DFT results

formula & symmetry & system & theory & mean distance to the nearest neighbour [Å] & mean distance from the Au site to its 6 nearest neighbours [Å] \\
\hline
rhombohedral AuAlTe2 & #166 & on the lattice of AgAlTe2 & GGA-PBE & 2.906 & 2.972 \\